DFT results

According to revPBE, LaScBiAlO6 (R3) has an effective mass of electrons of 1.16 m₀.